Formula; Symmetry; Case; Theory; Remark; Result
cubic C; Fd-3m; substitutional Mg dopant paired with a substitutional N dopant, charge 0, Cs but nearly C3v symmetry; DFT (r2SCAN); -; "average distance between the defect N atom and 3 neighboring C atoms 1.482 Å; net integrated spin magnetization 1 Bohr magnetons"
anatase TiO2; I4_1/amd; Fe hopping between interstitial positions, path: the lowest for long-range travel, charge +3; DFT (r2SCAN); "the supercell may bias an open shell's anisotropy; not checked against measurements"; "strain derivative of the migration barrier for biaxial strain in the (001) plane (tensile positive) 58 meV/%; lowest (signed) strain coefficient of the migration energy among orientations, under uniaxial tension along [100] -48 meV/%; max. dE_m/dε over orientations (uniaxial stress ∥ [100], tensile ε > 0) 95 meV/%"